MoNF₃* decomposition to MoNF₂* + F* over Mo/N-terminated β-Mo₂N(001) / r²SCAN+rVV10//rev-vdW-DF2 (remark: this method puts whole depositions too far uphill) / energy of reaction with all species adsorbed separately 0.60 eV
amorphous Ta₂O₅ with 4.7 OH/nm², reaction O-H* + MoO2Cl2 → O-MoO2Cl* + HCl at a full inhibitor layer of ethanol (bound by EtOH + OH* → C2H5O* + H2O; 4.7 per nm²), less one molecule per cell,, A = 1.27 nm² per cell / HSE06-D3(BJ)//r²SCAN+rVV10 (remark: not checked against measurements; one patch of a glass that a learned potential made; the slab has a lower form) / ΔE, separated reactants → separated products 0.02 eV
Cu2O(100) with 5.6 bridging OH per nm² (a model of copper's native oxide), reaction AlMe3 → C3H8Al* + H* (by C-H scission; AlMe3 = trimethylaluminium), 1.43 nm² cell / rev-vdW-DF2//r²SCAN+rVV10 (remark: not checked against measurements) / final-state energy with products adsorbed, relative to reactants at infinite separation -0.71 eV
H-covered Si(110), reaction H* + H* → H2(g) (recombinative desorption) at two top atoms that surface each other across a trough (Si-H and Si-H), 1.25 nm² cell / rev-vdW-DF2//r²SCAN+rVV10 (remark: not checked against measurements) / reaction energy to the separated products 2.23 eV / reaction energy, final state = products on the surface before desorption 2.20 eV / desorption energy of the gaseous product 0.03 eV
the reaction TiH(N(CH3)2)2Cl* → Ti(N(CH3)2)2Cl* + H* on Al-terminated Al3Ti(110) / optB88-vdW//rev-vdW-DF2 (remark: this method puts whole depositions too far uphill) / energy of reaction with all species adsorbed separately 0.30 eV
pristine Ru(0001), reaction Hf(NMe2)4 → Hf(NMe2)3* + NMe2* (Hf(NMe2)4 = tetrakis(dimethylamido)hafnium) at a full inhibitor layer of aniline (bound by aniline → C6H6N* + ½ H2; 1.9 per nm²), A = 1.57 nm² per cell / optB88-vdW//r²SCAN+rVV10 (remark: not checked against measurements) / final-state energy with products adsorbed, relative to reactants at infinite separation -1.24 eV
reaction HCl* + O* → OH* + Cl* on W(110) / optB88-vdW//rev-vdW-DF2 (remark: not checked against measurements) / energy of reaction with all species adsorbed separately -1.05 eV
hydroxylated (1̄11) surface of monoclinic HfO₂, with 2.3 terminal OH, 2.3 bridging OH and 2.3 H₂O per nm², etch step *Hf + *OH + HF(g) + HF(g) → *Hf-F + HF(g) + H2O(g) (HF turning OH into H2O, with a second HF as the proton's relay), surface area of 1.31 nm² per cell / RPBE//r²SCAN+rVV10 (remark: not checked against measurements; the product is barely a minimum) / energy change from the separated reactants to the products as adsorbed, desorption not included -1.49 eV
reaction Si2H6* + Cl* → SiH3SiH2* + HCl* on Mo/Si-terminated tetragonal MoSi2(110) / optB88-vdW//rev-vdW-DF2 (remark: not checked against measurements; an adsorbate has partly split) / energy of reaction with all species adsorbed separately 0.99 eV
the reaction N2H4* + F* → NH2NH* + HF* on Mo(110) precovered with 7.1 F per nm², 1.12 nm² cell / RPBE//rev-vdW-DF2 (remark: not checked against measurements; the layer rearranges into a higher form than its reference, and a lower one may exist; an adsorbed state may be short-lived) / energy of reaction with all species adsorbed separately 0.47 eV
CH₃(ads) → CH₂(ads) + H(ads) on Si-terminated PtSi(011) (axes b < a < c) / RPBE//rev-vdW-DF2 (remark: not checked against measurements) / energy of reaction with all species adsorbed separately 1.00 eV
reaction Ir(Me-amd)(CO)2* → Ir(CO)2* + Me-amd* on Al/Ir-terminated IrAl(110), Me-amd: N,N'-dimethylacetamidinate / rev-vdW-DF2 (remark: this method puts whole depositions too far uphill) / energy of reaction with all species adsorbed separately -0.37 eV
decomposition of adsorbed Al(N(CH₃)₂)F₂ to adsorbed AlF₂ and N(CH₃)₂ fragments on the Al-terminated (110) surface of γ-TiAl / optB88-vdW//rev-vdW-DF2 (remark: this method puts whole depositions too far uphill) / energy of reaction with all species adsorbed separately 0.52 eV
4H-SiC (0001̄) surface with the remaining sites H-covered, reaction SiH3Cl(g) → SiH3* + Cl* (dissociative adsorption) at two neighbouring top atoms (bare C and bare C), A = 0.98 nm² per surface cell / rev-vdW-DF2//r²SCAN+rVV10 (remark: not checked against measurements) / reaction energy relative to the separated reactants -2.95 eV
the reaction BHF* → BH* + F* on Ir(211) / RPBE//rev-vdW-DF2 (remark: not checked against measurements) / energy of reaction with all species adsorbed separately -0.05 eV
hydrogenated amorphous carbon (a-C:H) with 36% H (modelled as C96H54), reaction C=C + HF → C(F)-CH of one molecule with one C=C bond, at one 1.37 Å bond picked for a low product, with the attacked C bonded to 1 H and 2 C, and the double bond's other C to 3 C at angles of 108° and 127° to the bond / PBE0-D3(BJ) on r²SCAN+rVV10 geometries (remark: the same calculation in r2SCAN+rVV10 missed its lab check on reaction energies; the glass is a bond-switching model) / ΔE_r with respect to the isolated gas molecule and the empty glass host (exothermic if < 0) -1.29 eV
organosilicate glass (SiCOH) in porous form (methyl:Si = 2:3, cell formula Si₂₇C₁₈O₄₅H₅₄), reaction Si-CH3 + H2O → Si-OH + CH4 of one molecule with one Si-CH3 bond, for one representative 1.84 Å Si–C bond, attacked Si coordinated by 3 O and 1 C, leaving C by 3 H and 1 Si, at 111°, 111° and 111° to the breaking bond / r²SCAN+rVV10 (remark: this method missed its lab check on reaction energies; the glass is a bond-switching model) / reaction energy ΔE (from the isolated molecule and bare glass, byproduct released as gas, negative if favorable) -1.14 eV
NHNH(ads) → NHN(ads) + H(ads) on the Pt(111) surface / RPBE//rev-vdW-DF2 (remark: not checked against measurements) / energy of reaction with all species adsorbed separately -0.33 eV
(2×1)-reconstructed Ge(100) carrying one Cl on every dimer atom, etch step (*Ge)GeCl3 → *GeCl + GeCl2(g) (GeCl2 leaving; once the site has reacted with 2 HCl), surface area of 1.28 nm² per cell / r²SCAN+rVV10 (remark: not checked against measurements; includes the strain of a crowded layer) / ΔE_r for forming the adsorbed products, before they desorb 0.22 eV
reaction Ti(N(CH3)2)2Cl2* → Ti(N(CH3)2)Cl2* + N(CH3)2* on Si-terminated C54-TiSi2(111) precovered with 17.6 Si per nm², in-plane cell area 1.36 nm² / optB88-vdW//rev-vdW-DF2 (remark: this method puts whole depositions too far uphill; the surface itself rearranges; the layer rearranges into a lower form than its reference; the layer has a lower arrangement that the search missed; the search may have missed a lower arrangement of the layer) / energy of reaction with all species adsorbed separately -1.66 eV
*CH₃CH(CH)NC(CH₃)NCH(CH)CH₃ + *O → *CH₃CH(C)NC(CH₃)NCH(CH)CH₃ + *OH on Co(0001) / optB88-vdW//rev-vdW-DF2 (remark: not checked against measurements) / energy of reaction with all species adsorbed separately 0.20 eV
step SiH₄* + Br* → SiH₃* + HBr* on Mo₃Si(110) with Si termination / r²SCAN+rVV10//rev-vdW-DF2 (remark: not checked against measurements) / energy of reaction with all species adsorbed separately 1.09 eV
bare TiN(100) surface, reaction [CH3O]* + Hf(NMe2)4 → NMe2* + [CH3O]Hf(NMe2)3 (Hf(NMe2)4 = tetrakis(dimethylamido)hafnium) at a full inhibitor layer of trimethoxy(propyl)silane (bound by Si(nPr)(OMe)3 → SiC5H13O2* + CH3O*; 1.7 per nm²), less one molecule per cell,, A = 1.78 nm² per cell / optB88-vdW//r²SCAN+rVV10 (remark: not checked against measurements) / ΔE, separated reactants → separated products -0.05 eV
reaction Al(C₂H₅)₃* + CuCl* → Al(C₂H₅)₃Cl* + Cu* on the Al-terminated θ-CuAl₂(001) surface / r²SCAN+rVV10//rev-vdW-DF2 (remark: this method puts whole depositions too far uphill; the surface itself rearranges) / energy of reaction with all species adsorbed separately 0.03 eV
amorphous silicon oxyfluoride (SiOF) whose F atomic fraction is 7% (represented by Si₃₆F₈O₆₈), reaction Si-F + H2O → Si-OH + HF of one molecule with one Si-F bond, one typical 1.58 Å bond, first coordination shell of the target Si: 1 × F at 1.58 Å and 3 × O at 1.60, 1.60, 1.63 Å, leaving F 1-fold coordinated by Si / r²SCAN+rVV10 (remark: this method missed its lab check on reaction energies; the glass is a bond-switching model) / reaction energy ΔE (from the isolated molecule and bare glass, byproduct released as gas, negative if favorable) 0.31 eV
TaN(101̄1) surface reaction CH₃CHCH₂* → CH₃CCH₂* + H* (ε phase, N-terminated slab) / RPBE//rev-vdW-DF2 (remark: not checked against measurements) / energy of reaction with all species adsorbed separately -0.40 eV
reaction Al(CH3CH(CH2)CH3)3* + Ni(tmeda)Cl2* → Al(CH3CH(CH2)CH3)3Cl* + Ni(tmeda)Cl* on Al/Ni-terminated NiAl(110), tmeda: tetramethylethylenediamine / r²SCAN+rVV10//rev-vdW-DF2 (remark: this method puts whole depositions too far uphill) / energy of reaction with all species adsorbed separately -0.49 eV
dehydrated a-SiO₂ (1.4 free OH nm⁻², strained and exposed Si), reaction SiH3Cl → SiH3* + Cl* (opening one of the surface's Si-O bonds), A = 1.45 nm² per cell / rev-vdW-DF2//r²SCAN+rVV10 (remark: not checked against measurements; one patch of a glass that a learned potential made; the slab has a lower form) / final-state energy with products adsorbed, relative to reactants at infinite separation -1.25 eV
ZrSiO₄ (amorphous), reaction Zr-O + H2O → Zr-OH + H-O of one molecule with one Zr-O bond, avg. over 3 typical bond sites / rev-vdW-DF2 on r²SCAN+rVV10 geometries (remark: the same calculation in r2SCAN+rVV10 missed its lab check on reaction energies; a learned potential made the glass; the search is unsure in glasses with a metal; at some sites the attacked bond doesn't fully break; at some sites it includes a lasting rearrangement of the glass) / ΔE_r with respect to the isolated gas molecule and the empty glass host (exothermic if < 0) 0.69 eV
bare Cu(111), reaction [C6H5S]* + Hf(NMe2)4 → NMe2* + [C6H5S]Hf(NMe2)3 (Hf(NMe2)4 = tetrakis(dimethylamido)hafnium) at a full inhibitor layer of benzenethiol (bound by PhSH → C6H5S* + ½ H2; 5.4 per nm²), less one molecule per cell,, 1.48 nm² cell / optB88-vdW//r²SCAN+rVV10 (remark: not checked against measurements) / final-state energy with products adsorbed, relative to reactants at infinite separation 0.43 eV / ΔE, separated reactants → separated products 1.22 eV
reaction Al(CH3CH(CH2)CH3)2(CH3)* → Al(CH3CH(CH2)CH3)(CH3)* + CH3CH(CH2)CH3* on Al-terminated Al3Ta(110) / rev-vdW-DF2 (remark: this method puts whole depositions too far uphill; a bond is so stretched that an adsorbate may be little more than its pieces) / energy of reaction with all species adsorbed separately 0.17 eV
a-Si₃N₄ with an areal density of 4.3 per nm² for NH₂ and 4.3 per nm² for NH, reaction N-H* + MoO2Br2 → N-MoOBr2(OH)*, A = 1.16 nm² per cell / rev-vdW-DF2//r²SCAN+rVV10 (remark: not checked against measurements; its edge-sharing tetrahedra may be unusually reactive; one patch of a glass that a learned potential made; the product is barely a minimum; the slab has a lower form) / final-state energy with products adsorbed, relative to reactants at infinite separation -0.62 eV